Calculated properties

## amorphous HfSiO4, reaction Si-O + H2 → Si-H + H-O of one molecule with one Si-O bond, at one 1.59 Å bond picked for a low transition state, with the attacked Si bonded to 4 O, and the leaving O to 1 Si and 1 Hf at an angle of 103° to the bond
rev-vdW-DF2 on r2SCAN+rVV10 geometries results
remark: barely checked against measurements; a learned potential made the glass; probably about 0.2 eV too low, to judge by coupled cluster on molecules; the search is unsure in glasses with a metal; the attacked bond doesn't fully break
energy of the activated complex relative to the free gas and the bare glass: 1.62 eV
activation energy relative to the molecule's lowest-energy state next to the bond: 1.56 eV

## HexSH adsorbed on amorphous SiO2 with 4.1 F per nm², molecular adsorption, coverage 0.69 nm⁻²
r2SCAN+rVV10 results
remark: not checked against measurements; one small patch, and a learned potential made the glass; the surface is metastable, as it has a lower form
electronic adsorption energy ΔE$_{ads}$, exothermic negative: -0.64 eV

## second intermediate in the aqueous cleavage of the Si-O bond of Si(OH)2-O in the ring Si(OH)2O(Si(OH)2O)3 (a cluster model of SiO2) by HF2⁻, 3 further explicit waters, etchant at 1 mol/L, associative path; at this point: adduct
B3LYP-D4/C-PCM results
length of the Si–O bond to the leaving group: 1.782 Å
length of the new Si-F bond: 1.773 Å
angle θ between the newly formed bond and the bond to the leaving group (LG): 177 deg

## isolated neutral Ar–Tl diatomic system, head-on approach along the lowest potential curve found, at the stated c.m. energy
scalar-relativistic LDA results
remark: not checked against measurements
closest-approach distance at 300 eV: 0.869 Å
closest-approach distance at 1000 eV: 0.628 Å
closest-approach distance at 3000 eV: 0.4397 Å